When the etch step (*Ge)SiCl3 + HCl(g) → *GeH + SiCl4(g) (HCl breaking the last Si-Ge back bond; once the site has reacted with 2 Cl2; Ge in place of two of the site's Si neighbours) on Si(100)-(2×1) slab fully Cl-capped at the dimers, one Cl per dimer atom (surface area of 1.18 nm² per cell) is calculated with transition-state theory on rev-vdW-DF2//r2SCAN+rVV10 (remark: r2SCAN+rVV10 missed its lab check on barriers; a higher saddle may lie on the way; a lower path may exist; includes the strain of a crowded layer; other bonds change too), the log10 of the rate of passing over the activation barrier in s⁻¹ per available site, gas reactant at 1 Torr, 25 °C is -4.7, the log10 of the rate of passing over the activation barrier in s⁻¹ per available site, gas reactant at 1 Torr, 250 °C is -1.3 and the log10 of the rate of passing over the activation barrier in s⁻¹ per available site, gas reactant at 1 Torr, 600 °C is 0.6.